At the HISS level, CdSnSe in #156 shows a bulk modulus of 44 GPa.

According to EAM (force field), AlMo₅ in #65 has a bulk modulus of 191 GPa.

According to HSE06+D3(BJ), HfZr₂Se₃Te₃ in #156 has a bulk modulus of 39 GPa.

At the DFT-r2SCAN level, Pt4Al3Sn5 in P-43m shows a bulk modulus of 124 GPa.

At the DFT-r2SCAN level, Y₂Ga₃N₅ in #44 shows a bulk modulus of 147 GPa.

According to PET-MAD-S 1.6 (machine-learned potential), Ti₃TaIn₂C₂ in #156 has a bulk modulus of 124 GPa.

At the DFT-PBEsol level, NbCuAg in #194 shows a bulk modulus of 171 GPa.

At the SevenNet-l3i5 (machine-learned potential) level, RuTiAl in I4mm shows a bulk modulus of 155 GPa.